{"formula": "Nb3Au2", "sg": "I4/mmm", "case": "tungsten-for-niobium substitution (W_Nb) (next to 2 Au and 12 Nb), 16.7% W doping", "xc": "HSE06 hybrid DFT", "DOS near E_F (about ±0.4 eV) [states/eV per atom]": 0.461}
{"formula": "Sc4Pd2AuAg", "sg": "R-3m", "case": "neutral palladium vacancy (V_Pd), cell size N_atoms = 32", "xc": "r2SCAN meta-GGA", "DOS near E_F (about ±0.4 eV) [states/eV per atom]": 0.756}
{"formula": "Ti2BN", "sg": "Cmcm", "case": "neutral B-on-N antisite, 32-atom cell", "xc": "HSE12", "DOS near E_F (about ±0.4 eV) [states/eV per atom]": 0.221}
{"formula": "Ag2In", "sg": "P-62m", "case": "cadmium-for-indium substitution (Cd_In) (site 1 of 2), 16.7% Cd doping", "xc": "DFT-LDA", "remark": "doubtful: the k-mesh, or the interpolation on it, may be too coarse", "DOS near E_F (about ±0.4 eV) [states/eV per atom]": 0.237}
{"formula": "Sr6PdZn", "sg": "P-31c", "case": "nickel-for-palladium substitution (Ni_Pd), substituted fraction x = 1/4", "xc": "HISS", "DOS near E_F (about ±0.4 eV) [states/eV per atom]": 0.761}
{"formula": "IrPtSi4", "sg": "Fddd", "case": "aluminum-for-silicon substitution (Al_Si), substituted fraction x = 1/16", "xc": "r2SCAN meta-GGA", "DOS near E_F (about ±0.4 eV) [states/eV per atom]": 0.229}
{"formula": "SrPdSn3", "sg": "I4mm", "case": "zirconium-for-strontium substitution (Zr_Sr), substituted fraction x = 1/5", "xc": "HISS", "DOS near E_F (about ±0.4 eV) [states/eV per atom]": 0.294}
{"formula": "ScZrSi", "sg": "P4/nmm", "case": "neutral scandium antisite on the zirconium site (Sc_Zr), cell size N_atoms = 24", "xc": "r2SCAN+SOC", "DOS near E_F (about ±0.4 eV) [states/eV per atom]": 0.684}